DFT results

| Formula | Functional | Remark | Unrelaxed work of separation [J/m2] |
|---|---|---|---|
| a-SiO2 with a Ti3Pt metal gate | r2SCAN | a learned potential made the glass | 2.285 |
| a-SiO2 with a Mo3Be metal gate | r2SCAN | a learned potential made the glass | 1.721 |
| Mo3W on amorphous SiO2 | r2SCAN | a learned potential made the glass | 1.581 |
| a-ZrO2 with a crystalline OsPt metal gate, with 7 interfacial O atoms per nm² | r2SCAN | a learned potential made the glass | 1.903 |
| Nb3Rh on amorphous SiO2 | r2SCAN | a learned potential made the glass | 1.813 |
| a-ZrO2 with a crystalline Mg metal gate | r2SCAN | a learned potential made the glass | 2.108 |
| Be3Sc on amorphous SiO2 | r2SCAN | a learned potential made the glass | 2.569 |
| a-SiO2 with a NiTi metal gate | r2SCAN | a learned potential made the glass; the effective work function missed its lab check | 2.023 |